DFT results

Q: What does ωB97M-V/SMD//B3LYP-D4 give for the aqueous cleavage of the Sn-O bond of Sn(OH)3-OSn(OH)3 (a cluster model of SnO2) by HF2⁻ with NH4⁺ (3 further explicit waters, etchant at 1 mol/L, its parts already together, a path on which the metal first binds the new group) (remark: this method missed its lab check; the metal has fewer neighbors than in many solids, so may react far more easily than its film; the metal may hold too few waters; ωB97M-V's barriers on metals are below measured ones; forms with a further bridge, which can be much lower, were left out)?
A: The gas-phase ΔE_el part of the activation Gibbs energy at 25 °C is 36.3 kJ/mol, the continuum solvation correction ΔΔG_solv to the free-energy barrier at 25 °C is 18.8 kJ/mol, the ΔZPVE term in ΔG‡ (25 °C) is -2.7 kJ/mol, the thermal correction to ΔH‡ at 25 °C (ZPE not included) is 1.1 kJ/mol and the entropy term (-TΔS) of the free energy barrier at 25 °C is -3.9 kJ/mol.

Task: estimate the ωB97M-V/SMD//B3LYP-D4 result for F⁻-assisted aqueous-phase H₂O₂ oxidation of Si-H in SiH₃-H (extra explicit H2O: 3, etchant: 1 M and preassociated, oxidation: multistep) (remark: this method missed its lab check).
Answer: gas-phase ΔE_el part of the activation Gibbs energy at 25 °C 45.0 kJ/mol, continuum solvation correction ΔΔG_solv to the free-energy barrier at 25 °C 46.7 kJ/mol, ΔZPVE term in ΔG‡ (25 °C) -6.6 kJ/mol, thermal correction to ΔH‡ at 25 °C (ZPE not included) -0.5 kJ/mol and entropy term (-TΔS) of the free energy barrier at 25 °C 39.0 kJ/mol

Task: estimate the ωB97M-V/SMD//B3LYP-D4 result for Ge-H bond cleavage in Ge(SiH₃)₃-H (SiGe cluster model) by aqueous NH₂O⁻ (plus 3 explicit H2O, etchant conc. 1 M, proceeding associatively) (remark: this method missed its lab check; ωB97M-V's barriers for Ge and SiGe are far above those from measured etch rates).
Answer: gas-phase ΔE_el part of the activation Gibbs energy at 25 °C 31.2 kJ/mol, continuum solvation correction ΔΔG_solv to the free-energy barrier at 25 °C 42.2 kJ/mol, ΔZPVE term in ΔG‡ (25 °C) -2.7 kJ/mol, thermal correction to ΔH‡ at 25 °C (ZPE not included) 0.3 kJ/mol and entropy term (-TΔS) of the free energy barrier at 25 °C 55.1 kJ/mol

Q: What does ωB97M-V/SMD//B3LYP-D4 give for scission of the In-O linkage in In(OH)₂(H₂O)-OZn(OH)(H₂O)₂, a cluster model for an oxide containing In, Ga, Zn or Sn such as IGZO or ITO, by the HF₂⁻ anion in water (1 M etchant, 3 more waters treated explicitly, bond from the metal to the incoming group forms first) (remark: this method missed its lab check; the metal has fewer neighbors than in many solids, so may react far more easily than its film; the metal may hold too few waters; ωB97M-V's barriers on metals are below measured ones; forms with a further bridge, which can be much lower, were left out)?
A: The gas-phase ΔE_el part of the activation Gibbs energy at 25 °C is 41.1 kJ/mol, the continuum solvation correction ΔΔG_solv to the free-energy barrier at 25 °C is -0.6 kJ/mol, the ΔZPVE term in ΔG‡ (25 °C) is -5.5 kJ/mol, the thermal correction to ΔH‡ at 25 °C (ZPE not included) is -0.4 kJ/mol and the entropy term (-TΔS) of the free energy barrier at 25 °C is -0.3 kJ/mol.